PBEsol predicts that B diffusing along the Ir(111)/TiN(111) CSL interface (N termination) (matched at 16:13 surface cells, rotated by 13.9°, TiN strained by 0.8% and 0.8%) (remark: the same calculation in r2SCAN missed its lab check; an idealized interface) has an interstitial B E$_{m}$ ∥ [-101] of 1.34 eV and an interstitial B E$_{m}$ ∥ [1-21] of 1.34 eV.
HISS predicts that a near-interface Si dangling bond (back bonds to two Si, one O) with H added, Hf$_{0.5}$Zr$_{0.5}$O$_{2}$/SiO$_{2}$ on Si(001) (0.5 Å into the Si from interface 4, the lower (001) face of Si against SiO2) (remark: one site in one model; shallow levels aren't counted; a lower structure may be missing) has a charge state stable for all Fermi levels in the Si band gap of 0.00 e.
HSE06 ΔSCF on r²SCAN+rVV10 geometries gives a Si atom (bonded to 2 H and 2 N, and to N of the surface) of intact adsorbed SiH2(NHtBu)2 on clean β-Si$_{3}$N$_{4}$(0001) surface (coverage 0.67 per nm²) (remark: not checked against measurements; the surface is metastable, as it has a lower form; partly dissociated, with a bond stretched by over 18%; at best metastable, as a reacted form is lower) a core-level Si 2p3/2 binding-energy shift (relative to Si bonded to 2 H and 2 N in gaseous SiH2(NHtBu)2) of 0.44 eV.
a mean-field microkinetic model on r²SCAN+rVV10//rev-vdW-DF2 (worse than guessing on published processes) predicts that thermal ALD of Mo on Mo(110) from MoCp2Cl2, then H2O2 (doses: 10 Pa for 2 s then 100 Pa for 10 s, with 5 s purges) (remark: this model missed its lab check; the precursor already loosens a ligand as it lands; the model has no sink for the precursor's carbon, so any that stays limits growth; saturation is unsure, as dense layers rebuild the surface; no growth of Mo, with solid MoO2 favoured; that may be false, as this functional puts deposition too far uphill) has a net Mo deposition per ALD cycle at 400 °C of 0.00 atoms/nm².
HSE06 gives Ga on Hf's site next to La on Hf's site in HfZrO4 (Pc) (polar orthorhombic phase, Hf and Zr in alternate (001) planes, charge -1, spin 1/2, about C1 symmetry, nucleus: O with 1 O at 2.09 Å, 1 Hf at 2.13 Å and 2 Zr at 2.15 to 2.24 Å, with the most spin) (remark: this charge is never the stable one) a smallest-magnitude principal value of the ¹⁷O hyperfine tensor of -0.24 MHz, a principal component of A(¹⁷O) with the second-largest magnitude of 0.71 MHz, an oxygen-17 hyperfine interaction tensor eigenvalue farthest from zero of -250 MHz and a core spin-polarisation contribution to A$_{iso}$(¹⁷O) of 71.6 MHz.
G0W0@ωB97X-D3(BJ)//ωB97X-D3(BJ) predicts that gaseous RhCl(OH) (name: chloro(hydroxo)rhodium) (remark: not checked against measurements) has an IE of occupied level 13, numbered from the top with degenerate levels merged of 14.6 eV, an IE of occupied level 14, numbered from the top with degenerate levels merged of 17.2 eV, an IE of occupied level 15, numbered from the top with degenerate levels merged of 17.8 eV, an IE of occupied level 16, numbered from the top with degenerate levels merged of 24.4 eV, an IE of occupied level 17, numbered from the top with degenerate levels merged of 30.3 eV and an IE of occupied level 18, numbered from the top with degenerate levels merged of 31.1 eV.
optB88-vdW//rev-vdW-DF2 gives the reaction SiIOC(CH$_{3}$)(CHC(CH$_{3}$)(O))* → acac* + SiI* on Sc/Si-terminated ScSi(010) (axes c < a < b) (acac: acetylacetonate) (remark: the same calculation in rev-vdW-DF2 missed its lab check; close to its periodic image, so may depend on the cell's size; the path may rise further; the barrier may be far too high, as the path may not begin at the reactant's lowest pose; only an estimate, as no saddle converged; further bonds break past the saddle) a transition-state energy relative to the adsorbed reactant of 0.89 eV.
rev-vdW-DF2 gives the surface reaction O$_{2}$(a) → 2 O(a) on ruthenium (0001) precovered with 3.1 Me-amd per square nanometre (1.59 nm² cell, Me-amd: N,N'-dimethylacetamidinate) (remark: this method missed its lab check on clean surfaces' barriers; any barrier to entering the layer is left out) an E$_{TS}$ relative to the gas-phase reactant of -2.52 eV.
optB86b-vdW on r²SCAN geometries predicts that $\mathrm{Cr_{i}}$ diffusion in trimolybdenum silicide (Mo$_{3}$Si) (Pm-3n, No. 223) (remark: not checked against measurements) has an activation energy for migration in three dimensions of 0.83 eV and a dissolution energy of Cr at the rate-limiting saddle point (reference: bulk chromium) of 6.40 eV.
HSE06 gives substitutional carbon on the silicon site neighboring substitutional germanium on the silicon site in alpha-quartz silicon(IV) oxide (in its lowest form at each charge) (remark: not checked against measurements) a lowest principal elastic dipole moment at charge 0 (positive sign: defect expands the lattice) of -9.8 eV, a middle principal value of the elastic dipole tensor P$_{ij}$ at q = 0 (positive = expands the crystal) of -7.3 eV and a largest principal value of the elastic dipole tensor in charge state 0 (positive for lattice expansion) of -3.1 eV.
PBEsol predicts that MoSi2 (P6222) (C40 structure, in tension along [10-10], other stresses relaxed) (remark: treated as a metal, though r2SCAN gives it a small gap) has a true stress at 1% elongation of 3.80 GPa, a true stress at 2.5% elongation of 8.77 GPa, a true stress at 5% elongation of 15.3 GPa, a true stress at 7.5% elongation of 20.1 GPa, a true stress at 10% elongation of 23.3 GPa and a true stress at 12.5% elongation of 25.0 GPa.
transition-state theory with Eckart tunneling on PBE0-D3(BJ)//ωB97X-D3(BJ) gives the gas-phase abstraction Ga(CH3)3 + O → Ga(CH2)(CH3)2 + OH (remark: in ωB97M-V at 300 °C it's limited by collisions, so only an upper bound; overstated, as the saddle lies below the reactants; the pair may be trapped as a complex) a log10(k$_{∞}$/cm³ molecule⁻¹ s⁻¹) at 100 °C of -9.2, a log10(k$_{∞}$/cm³ molecule⁻¹ s⁻¹) at 200 °C of -9.2, a log10(k$_{∞}$/cm³ molecule⁻¹ s⁻¹) at 300 °C of -9.1 and a log10(k$_{∞}$/cm³ molecule⁻¹ s⁻¹) at 400 °C of -9.1.
TASK gives V_O near the orthorhombic HfO$_{2}$(100)/amorphous SiO$_{2}$ interface (3.0 Å into the orthorhombic HfO2 from interface 2, at a site bonded to 4 Hf) (remark: one site in one model; shallow levels aren't counted; the defect moves or rebonds away from this site; a nearby site is lower; a lower state of another sort isn't counted) a most stable charge state for E$_{F}$ at the valence band maximum of orthorhombic HfO$_{2}$ of 2 e and a q$_{stable}$ at E$_{F}$ = E$_{CBM}$ of orthorhombic HfO$_{2}$ of -2 e.
r2SCAN gives Mg on Ga's site with added H near the interface of amorphous Al2O3 on β-Ga2O3(-201) (2.2 Å into the β-Ga2O3 from interface 1) (remark: one site in one model; its depth differs with its charge; this method missed its lab check) an O–H separation at charge state 0 of 0.975 Å, a harmonic-approximation O-H stretch wavenumber ν̃ at q = 0 of 3521 cm⁻¹, an anharmonic oxygen-hydrogen stretching wavenumber, charge 0 of 3283 cm⁻¹, a harmonic O-D stretch wavenumber at charge state 0 of 2563 cm⁻¹ and an anharmonic ν(O-D), q = 0 of 2437 cm⁻¹.
binary-encounter-Bethe (BEB) theory on G0W0 levels//ωB97X-D3(BJ) gives gaseous InMe(SiMe3) (name: methyl(trimethylsilyl)indium) (remark: not checked against measurements) a Maxwellian electron-impact ionization rate coefficient at T$_{e}$ = 2 eV of 1.6e-15 m³/s, a Maxwellian electron-impact ionization rate coefficient at T$_{e}$ = 3 eV of 8.2e-15 m³/s, a Maxwellian electron-impact ionization rate coefficient at T$_{e}$ = 5 eV of 4e-14 m³/s and a Maxwellian electron-impact ionization rate coefficient at T$_{e}$ = 10 eV of 1.8e-13 m³/s.
harmonic transition-state theory on optB88-vdW//rev-vdW-DF2 predicts that the splitting of surface-bound N$_{2}$H$_{4}$ into surface-bound NH$_{2}$NH and H on the iridium (111) surface already carrying 1.2 ethylcyclopentadienyl ligands per square nanometer (1.61 nm² cell) (remark: the same calculation in rev-vdW-DF2 missed its lab check on clean surfaces' barriers; any barrier to entering the layer is left out) has a log₁₀ of the reaction probability per gas-surface collision at 300 °C, without blocking by the layer of 0.0.
RPBE//rev-vdW-DF2 gives I loss from SiH$_{2}$I$_{2}$* to give SiH$_{2}$I* and I* on the Si-terminated (111) facet of NiSi$_{2}$ already carrying 8.7 Cl adatoms per nm² (1.15 nm² cell) (remark: the barrier may be too high, as the path starts above the reactants' lowest state; the surface itself rearranges; the layer rearranges into a higher form than its reference, and a lower one may exist) an E$_{TS}$ relative to the gas-phase reactant of 4.14 eV.
r²SCAN on r²SCAN+rVV10 geometries gives the reaction C=C + NH3 → C(NH2)-CH of one molecule with one C=C bond in hydrogenated amorphous carbon (a-C:H) with 36% H (modelled as C96H54) (mean over 3 typical bonds) (remark: barely checked against measurements; the glass is a bond-switching model; probably about 0.2 eV too low, to judge by coupled cluster on molecules) an energy of the activated complex relative to the free gas and the bare glass of 3.52 eV and an activation energy E$_{a}$ from the lowest-energy pre-reaction state at the bond of 3.36 eV.
optB86b-vdW on r²SCAN geometries gives La migration by the vacancy mechanism in RhAl (Pm-3m) (on Al's site, paired with a vacancy of Al) (remark: the same calculation in r2SCAN missed its lab check; an upper bound) an activation energy of diffusion at a fixed vacancy concentration of 1.52 eV.
rev-vdW-DF2 predicts that the reaction Ta(CH$_{3}$)$_{3}$Cl* → Ta(CH$_{3}$)$_{2}$Cl* + CH$_{3}$* on Al-terminated Al$_{3}$Ta(110) precovered with 2.9 C$_{2}$H$_{5}$ per nm² (1.4 nm² cell) (remark: the saddle has no imaginary mode on a rigid slab) has a d$_{TS}$(Ta-C), breaking bond of 3.76 Å, a q$_{ads}$(TS), net Bader charge of -1.58 e and a ZPE(TS) − ZPE(reactant state) of -0.04 eV.
r²SCAN on HSE06 geometries gives P on Si's site next to Ti on Si's site in 4H-SiC (P63mc) (4H polytype, charge 0, spin 1/2, on the quasi-cubic site of Si and the quasi-cubic site of Si, about C1 symmetry, nucleus: Si with 4 C at 1.84 to 1.89 Å, 3.09 Å from the atom with the most spin) an atomic spin population (Voronoi partitioning) of 0.013 electrons.
PBEsol ΔSCF on r²SCAN+rVV10 geometries gives a C atom (bonded to 3 H and N; one of 2 alike) of intact adsorbed SiMe3(NMe2) on bare m-HfO$_{2}$(001) surface (coverage 0.95 per nm²) (remark: not checked against measurements; the surface is metastable, as it has a lower form; a bond of the surface opens) a C 1s binding energy shift vs. C bound to 3 H and N in gas-phase DMATMS of 0.20 eV.
transition-state theory on r²SCAN+rVV10 predicts that the etch step (*Ge)SiH2F + HF(g) → *GeH + SiH2F2(g) (HF breaking the last Si-Ge back bond) on Ge(111), with one H on each top Ge atom (1.25 nm² cell) (remark: this method missed its lab check on barriers) has a log10 of the reaction rate per free site in s⁻¹ from the gas phase at 1 Torr and 25 °C of -13.5, a log10 of the reaction rate per free site in s⁻¹ from the gas phase at 1 Torr and 250 °C of -6.7, a log10 of the reaction rate per free site in s⁻¹ from the gas phase at 1 Torr and 600 °C of -3.0, a log base 10 of the per-second reaction rate constant of the adsorbed species at 25 °C of -8.8, a log base 10 of the per-second reaction rate constant of the adsorbed species at 250 °C of -0.1 and a log base 10 of the per-second reaction rate constant of the adsorbed species at 600 °C of 4.6.
r²SCAN with half a core hole predicts that an O atom (neighbours Ga at 1.83 Å (which has 4 O), Ga at 1.89 Å (4 O), In at 2.16 Å (4 O)) in amorphous In-Ga oxide (In:Ga = 1:2) (defect-free, quenched sample 4, 1 eV broadening, energy scale calibrated to ZnO's measured peak) (remark: not checked against measurements; a learned potential made the glass) has a σ$_{peak}$ (O K-edge absorption, 1st of 3 peaks) of 1.40 Mb, an O K-edge XAS peak cross-section (peak 2 of 3) of 0.53 Mb and an O K-edge XAS peak height (absolute cross section, 3rd of 3 peaks) of 0.39 Mb.
RPBE on r²SCAN+rVV10 geometries predicts that an orthorhombic (Pca2_1) HfO$_{2}$(001) ferroelectric capacitor with W(110) electrodes at zero bias (8 cation planes thick, bcc W strained to fit the film, abrupt single-domain model, polarization counted from cubic fluorite, with 1/2 O added and 1/2 H added for each outermost cation at its top interface) (remark: not checked against measurements) has a difference in average electron barrier height of the two interfaces (polarization up minus down) of -0.24 eV and an E$_{up}$ − E$_{down}$ per unit area of 0.13 J/m^2.
r²SCAN with semicore states gives an O atom (bonded to 1 Ga and 3 Zn at 1.87 to 2.04 Å) in amorphous In-Ga-Zn oxide (In:Ga:Zn = 1:3:6) (defect-free, quenched sample 7) (remark: such values missed their lab check; a learned potential made the glass) a ¹⁷O quadrupole coupling C_Q (eQV_zz/h) of -3.22 MHz.
r2SCAN predicts that an In atom (bonded to 5 O; 3.88 Å from the defect) at an O vacancy (charge +2; the missing O was bonded to 1 In and 2 Ga; nearest metals Ga at 2.1 Å, Ga at 2.2 Å, In at 2.8 Å, In at 3.4 Å and In at 3.5 Å) in amorphous In-Ga-Zn oxide (In:Ga:Zn = 3:1:1) (remark: not checked against measurements; a learned potential made the glass; without the cell's charged background, about 0.2 eV higher per unit of positive charge; with the core hole its sign may differ) has an In 1s binding energy shift in the initial-state approximation, relative to the In mean in the pristine film of -0.35 eV and an initial-state In 1s core-level shift (CLS) from the same atom's binding energy in the pristine structure of 0.02 eV.
HSE06 gives H_i near the HfO$_{2}$/GaN(0001) interface (2.5 Å into the GaN from interface 1, the Ga face, (0001), of GaN against HfO2, bonded to 1 N at charge +1, bonded to 3 Ga at charge -1) (remark: one site in one model; a metastable level; this method missed its lab check) a Franck–Condon (vertical) charge transition level, 0 → -1, above the GaN valence band edge of 3.07 eV, an E(q = -1, geometry of q = 0) − E(q = -1, relaxed geometry) of 1.17 eV, a Franck–Condon (vertical) charge transition level, -1 → 0, above the GaN valence band edge of 0.96 eV, an E(q = 0, geometry of q = -1) − E(q = 0, relaxed geometry) of 0.94 eV and a mass-weighted displacement ΔQ between charge states 0 and -1 of 2.3 amu^½ Å.
rev-vdW-DF2 predicts that the dissociation of BH$_{2}$N(C(CH$_{3}$)(NCH$_{3}$))(CH$_{3}$)* into BHN(C(CH$_{3}$)(NCH$_{3}$))(CH$_{3}$)* and H* on Ni(111) (remark: this method missed its lab check; a lower, chelated state may have been missed) has a transition-state energy relative to the adsorbed reactant of 0.21 eV.
ωB97M-V//ωB97X-D3(BJ) predicts that gas-phase protolytic ligand exchange between MoBr$_{4}$ and HN(CH$_{3}$)$_{2}$ forming Mo(N(CH$_{3}$)$_{2}$)Br$_{3}$ and HBr (remark: this method missed its lab check on activation energies) has an enthalpy barrier at 298 K with respect to the free reactants on the triplet potential energy surface of 29.4 kJ/mol.
ωB97M-V/C-PCM//B3LYP-D4 predicts that Ge-Ge bond oxidation by ClO⁻ in water (Ge cluster model Ge(GeH$_{3}$)$_{3}$-GeH$_{3}$) (3 further explicit waters, etchant at 1 mol/L, one-step oxidation) (remark: this method missed its lab check; the change with temperature is unreliable; only the oxidant's O transfer was searched, and its Cl transfer may be much faster; ωB97M-V's barriers for Ge and SiGe are far above those from measured etch rates) has a base-10 logarithm of the per-bond Eyring rate in s⁻¹ at 80 °C and an etchant concentration of 1 mol L⁻¹ of -5.6.
HSE06 on r²SCAN geometries predicts that an O atom (bonded to 2 In and 1 Ga; 3.20 Å from the defect) at interstitial H (charge -1; as H on metal; nearest metals In at 1.8 Å, In at 3.1 Å, In at 3.4 Å, In at 3.5 Å and In at 3.5 Å) in amorphous indium gallium zinc oxide with an atomic ratio of In:Ga:Zn = 4:1:1 (remark: such values missed their lab check; a learned potential made the glass; usually not the lowest form at this charge) has a ¹⁷O quadrupole coupling C_Q (eQV_zz/h) of 5.41 MHz.